Compound & Space group & Case & Method & Remark & Result \\
\hline
ordered NaTa$_{0.5}$Nb$_{0.5}$O$_{3}$ & P4/m, No. 83 & +1% biaxial strain in the (001) plane & GGA-PBE & doubtful & m$_{h}$* (harmonic average over directions) 1.712 m_0 \\
CdZnTe2 & R3m & -2.4% biaxial strain in the (0001) plane & HSE06@PBE & - & computed E$_{gap}$ 1.3 eV \\